First-principles data

We ran HSE06 + spin-orbit coupling on anti-Ruddlesden-Popper Sr4Sb2O [I4/mmm] and found that its undoped conductivity over relaxation time (a, 900 K) is 0.0014 ×10¹⁸ per Ω m s and its undoped conductivity over relaxation time (c, 900 K) is 0.00039 ×10¹⁸ per Ω m s.